Rh4ZrHfMg2 (space group No. 123) by DFT-r2SCAN → calculated band gap 0.00 eV
Al2InScN4 (space group No. 12) by PBEsol on HSE06 bands + SOC → electron mobility at 300 K (mean over directions) 181.7 cm²/(V s)
Cu4PdHf (space group No. 216) by DFT-r2SCAN → formation energy -0.33 eV/atom
MoWNb2 (space group No. 216) by DFT-r2SCAN (remark: without LO-TO splitting) → highest zone-center phonon frequency 255 cm-1
In5N4P (space group No. 160) by SevenNet-l3i5 (machine-learned potential) (remark: without LO-TO splitting) → highest zone-center phonon frequency 532 cm-1
PdCo3Ni2 (space group No. 187) by PET-OMat-S (machine-learned potential) → lowest optical phonon at the zone centre (negative if imaginary) 68.38 cm⁻¹
PbCuCs2F6 (space group No. 225) by DFT-PBEsol → volume 17.7 Å³/atom
Ge3SeTe2 (space group P3m1), +2.4% biaxial strain in the (0001) plane, other dimensions held by PET-OMat-S (machine-learned potential) (remark: without LO-TO splitting) → highest zone-center phonon frequency 173 cm-1